DFT results

Q: What does optB88-vdW give for Zn substituting for Ga in CuAu-I ordered InGaAs2 [P-4m2] (1 in 8) (remark: doubtful: it includes the strain energy of another functional's geometry)?
A: The ΔE_sub is 0.5 eV.

Q: What does DFT (PBEsol) give for substitutional phosphorus on the germanium site (next to 4 Si) in monoclinic SnSi4Ge5 [No. 8] (1 in 15)?
A: The ΔE_sub is 0.4 eV.

Task: estimate the DFT (PBEsol) result for Sn substituting for In in InAs [Pa-3] (1 in 16).
Answer: ΔE_sub 0.5 eV

Q: What does DFT (PBEsol) give for substitutional bismuth on the hafnium site in orthorhombic PtHfS2Se2 [No. 44] (1 in 4) (remark: doubtful: it includes the strain energy of another functional's geometry)?
A: The ΔE_sub is 3.8 eV.

Task: estimate the DFT (PBEsol) result for substitutional carbon on the nitrogen site (site 1 of 6) in trigonal In2Al3YN6 [No. 156] (1 in 24).
Answer: ΔE_sub 4.1 eV

Task: estimate the r2SCAN+D4 result for I substituting for Se in InGa3SeS3 [P3m1] (1 in 4).
Answer: ΔE_sub 1.7 eV

Q: What does PET-OMat-S (machine-learned potential) give for substitutional bromine on the sulfur site in a sheet of tungsten disulphide (1 in 24)?
A: The ΔE_sub is 1.2 eV.

Q: What does MACE-MPA-0 (machine-learned potential) give for substitutional iron on the gallium site (4-fold site) in trigonal Al2Ga2N3As [No. 156] (1 in 8)?
A: The ΔE_sub is 1.8 eV.

Task: estimate the DFT (PBEsol) result for substitutional mercury on the gallium site (site 1 of 4) in rhombohedral AlGa2InAs4 [No. 160] (1 in 12) (remark: doubtful: it relaxed to a cell whose proportions differ from the given one's by over 8%).
Answer: ΔE_sub 1.3 eV

Task: estimate the DFT (PBEsol) result for substitutional indium on the germanium site (site 3 of 3) in trigonal Sn2Ge3Si3 [No. 156] (1 in 12).
Answer: ΔE_sub 0.6 eV

Q: What does DFT-LDA give for Sb substituting for Se (site 1 of 2) in Mo2SSe2Te [P3m1] (1 in 8) (remark: doubtful: it includes the strain energy of another functional's geometry)?
A: The ΔE_sub is 1.9 eV.

Task: estimate the revPBE+D3 result for substitutional antimony on the sulfur site in trigonal Ga4TeSSe2 [No. 156] (1 in 4) (remark: doubtful: it includes the strain energy of another functional's geometry).
Answer: ΔE_sub 1.7 eV

Q: What does PBE+D3(BJ) give for substitutional bismuth on the selenium site (site 1 of 4) in trigonal Ga6In6TeS2Se9 [No. 157] (1 in 9)?
A: The ΔE_sub is 2.1 eV.

Q: What does r2SCAN meta-GGA give for Hg substituting for Si in Heusler Co2MnSi [Fm-3m] (1 in 8) (remark: doubtful: it includes the strain energy of another functional's geometry)?
A: The ΔE_sub is 3.8 eV.

Q: What does r2SCAN meta-GGA give for substitutional indium on the magnesium site (7-fold site) in trigonal magnesium antimonide [No. 164] (1 in 27) (remark: doubtful)?
A: The ΔE_sub is 1.3 eV.

Q: What does DFT (PBEsol) give for substitutional arsenic on the germanium site in orthorhombic Ni2Sr2SiGe [No. 25] (1 in 4)?
A: The ΔE_sub is -1.0 eV.